DFT results

Q: What does LDA give for a sheet of alpha-SnSe [Pnma] (1 layer)?
A: The calculated direct band gap is 0.890 eV.
In experiments on bulk SnSe (Pnma), the smallest direct gap is 1.3 eV (bulk).

Q: What does MACE-MPA-0 (machine-learned potential) give for ScGaN2 [P3m1, #156]?
A: The average volume per atom is 13.1 A^3/atom.

Q: What does rev-vdW-DF2 give for a neutral Ge vacancy (site 3 of 5) in SnSi4Ge5 [Cm] (30-atom cell, from the pure elements) (remark: doubtful: it includes the strain energy of another functional's geometry)?
A: The ΔEf is 0.71 eV.

Q: What does PBEsol give for a neutral Li interstitial in Li4RhH4 [I4/m] (36-atom cell)?
A: The maximum host-atom displacement is 0.401 Å.

Task: estimate the HSEsol result for the (11-20) facet of InGaAlAs3 [P3m1, #156] (t_film = 4.1 Å).
Answer: calculated energy gap 2.31 eV

Task: estimate the HSE06@PBE result for the (001) surface of C [Ia-3] (8.9 Å film, hydrogen-capped).
Answer: CBM depth below vacuum 0.76 eV

Q: What does r2SCAN give for the (100) facet of Ca2Au2Pb [P4/mbm, #127] (t_film = 7.9 Å)?
A: The WF is 3.19 eV.

Task: estimate the optB88-vdW result for Sn3Ge3Si2 [Fmm2, #42].
Answer: average volume per atom 27.5 A^3/atom

Task: estimate the PBEsol result for a neutral aluminum-site vacancy (V_Al) (site 2 of 3) in GaAlP2 [P3m1, #156] (supercell size: 36 atoms) (remark: doubtful).
Answer: total magnetization of the cell 0.122 μ_B and maximum atom-resolved spin moment 0.026 μ_B

Task: estimate the r2SCAN result for a neutral barium antisite on the cadmium site (Ba_Cd) (site 1 of 2) in BaSrCd4As4 [P-3m1, #164] (supercell size: 30 atoms).
Answer: average outward movement of the atoms coordinating the defect site 0.232 Å and maximum host-atom displacement 0.262 Å

Q: What does HSE06@PBE give for the (110) facet of CdSnP2 chalcopyrite (t_film = 8.3 Å)?
A: The CBM depth below vacuum is 4.09 eV.
Experiment gives CdSnP2 (chalcopyrite, I-42d) an electron affinity of 4.41 eV.

Task: estimate the r2SCAN result for a substitutional silicon impurity at the antimony site (Si_Sb) in La4BiSb [I4mm, #107] (substituted fraction x = 1/5).
Answer: energy of substitution 1.56 eV

Q: What does rev-vdW-DF2 give for the (100) facet of In3Al2As2Sb3 [Imm2, #44] (t_film = 6.7 Å)?
A: The CBM depth below vacuum is 4.60 eV.

Q: What does SevenNet-0 (machine-learned potential) give for MnNiTiO4 [Imma, #74] (remark: not the ground state)?
A: The S-wave velocity of the polycrystalline material is 3.254 km/s and the θD from elastic constants is 485.7 K.

Q: What does PBEsol+D3(BJ) give for KNaIn2Te4 [I422, #97]?
A: The hole effective mass (harmonic mean over directions) is 0.537 m_0.

Q: What does GFN1-xTB (tight binding) give for Sn2GeSi5 [Pm]?
A: The B0 is 79 GPa.

Task: estimate the LDA result for SiC3 [P-4m2, #115].
Answer: calculated energy gap 1.30 eV

Task: estimate the LDA result for Se substituting for S in KFeS2 [C2/c] (1 in 16).
Answer: calculated maximum gap around the Fermi energy 0.305 eV and calculated E_gap (HOMO-LUMO) 0.305 eV
Experimentally, undoped KFeS2 (C2/c) has a band gap of 0.35 eV.

Task: estimate the WC result for tetragonal WSi2 [I4/mmm] (under -3.6% of biaxial strain in the (001) plane).
Answer: density of states within about 0.4 eV of the Fermi energy 0.156 states/eV per atom

Q: What does PBE give for ZnSiN2 [P3m1, #156]?
A: The B0 is 167 GPa.

Task: estimate the PBE result for a substitutional antimony impurity at the sulfur site (Sb_S) (site 1 of 2) in a sheet of Ge2SSe (with 12.5% antimony).
Answer: vertical distance between the top and bottom atoms 3.165 Å, mean distance between the dopant and its 3 nearest neighbours 2.844 Å and areal strain based on area per atom -0.767 %

Task: estimate the PET-OMAD-S (machine-learned potential) result for TiAgAl2 [P4/mmm, #123].
Answer: lowest optical phonon frequency at Γ (imaginary shown as negative) 93.09 1/cm

Task: estimate the PBEsol result for a substitutional zinc impurity at the aluminum site (Zn_Al) (site 1 of 3) in Al3B5N8 [Cm, #8] (substituted fraction x = 1/6).
Answer: energy of substitution 3.85 eV

Q: What does PBEsol give for Hf3ZrN4 [Pm-3m, #221]?
A: The density of states within about 0.4 eV of the Fermi energy is 0.309 states/eV per atom, the arithmetic mean of the Voigt and Reuss shear moduli is 167.2 GPa, the modulus of elasticity (Hill average) is 420.2 GPa, the largest normal-mode wavenumber at the simulation cell's Brillouin-zone center is 534.0 1/cm, the ΔE_mix vs. Fm-3m ZrN and Fm-3m HfN is 2.161 meV per atom and the polycrystalline Poisson's ratio ν (Hill average) is 0.256.

Q: What does HSE06@PBE give for Cd2HgSSe2 [Imm2]?
A: The calculated energy gap is 1.00 eV.

Task: estimate the PBEsol result for a substitutional bismuth impurity at the selenium site (Bi_Se) in Cd2SSe [P3m1, #156] (substituted fraction x = 1/9).
Answer: energy of substitution 2.64 eV

Task: estimate the r2SCAN result for the (100) facet of Sr4As2O [I4/mmm, #139] (t_film = 9.7 Å).
Answer: CBM depth below vacuum 1.90 eV

Q: What does PBEsol give for a neutral germanium antisite on the silicon site (Ge_Si) in Ge3Si3N8 [P-6, #174] (supercell size: 28 atoms)?
A: The average outward movement of the atoms coordinating the defect site is 0.077 Å and the maximum host-atom displacement is 0.086 Å.

Q: What does PBE give for a neutral magnesium antisite on the tin site (Mg_Sn) (6-fold site) in Mg2Sn2As3 [R3m, #160] (supercell size: 28 atoms)?
A: The density of states within about 0.4 eV of the Fermi energy is 0.344 states/eV per atom.

Task: estimate the PBEsol result for a neutral Pb vacancy in Pb2AlNbO6 [P4/mmm] (30-atom cell).
Answer: calculated maximum gap around the Fermi energy 1.154 eV and calculated E_gap (HOMO-LUMO) 0.000 eV

Q: What does PBEsol give for the (110) facet of MnFeCo2 [P4mm, #99] (t_film = 3.4 Å)?
A: The maximum atom-resolved spin moment is 3.420 μ_B.

Task: estimate the PBEsol result for the (010) facet of TiSiN2O [Cc, #9] (t_film = 5.8 Å).
Answer: surface energy per unit area 1.59 J/m²